{"formula": "reaction RuO(dmbd)* → Ru(dmbd)* + O* on Ru(10-11)", "case": "dmbd: 2,3-dimethylbutadiene", "xc": "rev-vdW-DF2", "remark": "this method missed its lab check; the barrier may be far too high, as the path may not begin at the reactant's lowest pose", "ETS − EIS, with the adsorbed reactant as initial state [eV]": 0.37}